Calculated properties

When Mn on Si's site in 3C-SiC (F-43m) (in its lowest form at each charge) is calculated with hybrid DFT (HSE06) (remark: not checked against measurements), the defect level E(0/-1) − Ev, hydrostatic strain with ΔV/V₀ = -1.5% is 1.677 eV, the defect level E(0/-1) − Ev, hydrostatic strain with ΔV/V₀ = +1.5% is 1.589 eV, the ε(0/-1) − E_VBM at -2% (001) biaxial strain, lowest-energy orientation is 1.711 eV, the ε(0/-1) − E_VBM at +2% (001) biaxial strain, lowest-energy orientation is 1.327 eV, the defect level E(0/-1) − Ev in the most stable orientation, uniaxially stressed along [110] to -1% strain is 1.595 eV and the defect level E(0/-1) − Ev in the most stable orientation, uniaxially stressed along [110] to +1% strain is 1.575 eV.